We ran DD-PBE0 on HSE06 geometries on Mo replacing Hf in m-hafnium dioxide (charge -3, spin 1/2, about C1 symmetry, nucleus: O with 2 Hf at 1.99 to 2.08 Å and 1 Mo at 2.21 Å, 2.21 Å from the atom with the most spin) (remark: this charge is never the stable one) and found that its isotropic ¹⁷O hyperfine coupling a is 2.71 MHz, its axial ¹⁷O hyperfine coupling b (A∥ = a + 2b) is -1.22 MHz, its quadrupole coupling eQVzz/h of ¹⁷O is -1.85 MHz and its net spin on the atom (in its Voronoi cell) is 0.018 electrons.